Calculated properties

formula & symmetry & method & result \\
\hline
Ir$_{2}$YLaB$_{2}$N$_{2}$ & No. 99 & r²SCAN & resistivity times mean free path along worst axis 36.2 ×10⁻¹⁶ Ω m² \\
Sn$_{3}$WV$_{12}$ & No. 47 & r²SCAN & resistivity times mean free path along worst axis 22.7 ×10⁻¹⁶ Ω m² \\
GaY$_{6}$S$_{4}$ & No. 63 & r²SCAN & resistivity times mean free path along worst axis 39.2 ×10⁻¹⁶ Ω m² \\
ZnAgAmP$_{2}$ & No. 156 & r²SCAN & resistivity times mean free path along worst axis 25.1 ×10⁻¹⁶ Ω m²; spin polarisation of current 86 % \\
AlMn$_{5}$Ti$_{2}$B$_{2}$ & No. 127 & r²SCAN & resistivity times mean free path along worst axis 51.9 ×10⁻¹⁶ Ω m²; spin polarisation of current 28 % \\
La4IrPdTe2 & P2/m & r²SCAN+rVV10 & resistivity times mean free path along worst axis 27.4 ×10⁻¹⁶ Ω m²; spin polarisation of current -14 % \\
La2Rh4InSn3 & P-4m2 & r²SCAN & resistivity times mean free path along worst axis 37.0 ×10⁻¹⁶ Ω m² \\
Ta2Cr3Ge & R-3m & r²SCAN & resistivity times mean free path along worst axis 25.2 ×10⁻¹⁶ Ω m² \\